Simulation summary

Compound	Symmetry	System	expt.	Method	Remark	Result
trigonal Re16CuB24	P-3m1, trigonal	-	-	r²SCAN	-	enthalpy of formation -0.2 eV/atom
orthorhombic Ni4GaSb3	Pmm2, orthorhombic	(110)-oriented surface	-	r²SCAN	on (110), next to Ni	r2SCAN H2(g) dissociative chemisorption barrier 0.3 eV; transition-state energy E_TS for dissociative adsorption of H2 (r²SCAN) 0.30 eV; r2SCAN dissociative adsorption energy of H2 (adjacent fragments) 0.11 eV
orthorhombic MnNi12Si12	Pmmm, orthorhombic	-	-	r²SCAN	-	net magnetic moment μ 0.0 μB per atom
trigonal Sc6Ta3C8Br	P-3m1, trigonal	-	-	r²SCAN	-	surface energy of the most stable facet and termination 0.29 J m-2; work function of the most stable termination of the lowest-energy surface 4.31 eV
defect chalcopyrite manganese thiogallate	-	-	-	r²SCAN	-	net magnetic moment μ 0.0 μB per atom
Th3W4N12	Im-3	-	-	r²SCAN	-	net magnetic moment μ 0.0 μB per atom
CeGaO3	Pnma	-	CeGaO3 (perovskite): density 7.333 g/cm³ (from unit-cell volume)	r2SCAN+U	-	ρ_calc 7.31 g cm⁻³; E_compound − E_competing phases -21 meV per atom
orthorhombic ScHfMo3C5	Pmn21, orthorhombic	-	-	r²SCAN	-	enthalpy of formation -0.5 eV/atom